First-principles data

Cd7SSe2Te4 in Cm | GGA-PBEsol (remark: doubtful: it includes the strain energy of another functional's geometry) | formation energy per atom -0.43 eV per atom